Simulation summary

With RPBE//rev-vdW-DF2, we obtain for cleavage of iodine from surface-bound SiBrI₃, with SiBrI₂ and I both staying adsorbed, on C54-TiSi₂(111) terminated by silicon (remark: the reactant is unbound in this method, so this means little) an activation barrier from the adsorbed reactant of 0.27 eV. Calculations on the reaction MoO(C6H6)* → Mo(C6H6)* + O* on Mo(111) with rev-vdW-DF2 (remark: this method puts whole depositions too far uphill) yield a reaction energy (each species adsorbed separately) of 0.03 eV. Calculations on the reaction NH2* + butanal → N=C4H8* + H2O on AlN(0001), with NH2 on three in four of the top Al atoms and NH3 on the rest (1.00 nm² cell) with rev-vdW-DF2//r²SCAN+rVV10 (remark: r2SCAN+rVV10 missed its lab check on barriers; a higher saddle may lie on the way; a lower path may exist; a lower, reacted state exists; other bonds change too; the polar slab has an unscreened field) yield an activation barrier (from the adsorbed state) of 2.01 eV. With RPBE//r²SCAN+rVV10, we obtain for initially bare C-type (bixbyite) In₂O₃(111) after 2-for-1 substitution of Cl for O at 0.6 O sites per square nanometer (surface area of 1.78 nm² per cell) a shift of the vacuum level from the unmodified surface (against the potential deep in the slab) of 0.24 eV.